First-principles data

1. cubic K3Sb (Fm-3m), (110) surface, 5.9 Å film: HSE06@PBE valence band maximum below the vacuum level 2.46 eV [measured: K3Sb (phase not stated): ionisation energy 2.6 eV (film, photoelectric threshold energy, photoemission threshold)]
2. indium monoarsenide, (110) surface slab, about 13 Å thick, with antimony in place of the outermost arsenic: PBE valence band maximum below the vacuum level 4.43 eV
3. Al3PAs2 (I-4m2), (100) surface, 9.9 Å film: HSE06 valence band maximum below the vacuum level 5.89 eV
4. orthorhombic Ga2AlAs3 (100) surface (Imm2, #44), 4.0 Å slab: PBE valence band maximum below the vacuum level 5.41 eV